DFT results

bilayer of GaSe-type Ga2SeTe (Se-Ga-Ga-Te from the bottom) in AbbA CaaC stacking, stacking written from the bottom layer up, anion sites capitalized by rev-vdW-DF2 (remark: not checked against measurements; sensitive to the choice of valence shells) → energy relative to AbbA BccB stacking 7.25 meV per unit cell, interlayer spacing between the facing atomic planes 3.333 Å